First-principles data

According to TPSS, HfWO4 (space group I41md) (remark: doubtful: it includes the strain energy of another functional's geometry) has a ΔE_f of -2.55 eV per atom.
At the HSE06+D3(BJ) level, NbMo3Se6Te2 (space group P3m1) (remark: doubtful: it includes the strain energy of another functional's geometry) shows a ΔE_f of -0.65 eV per atom.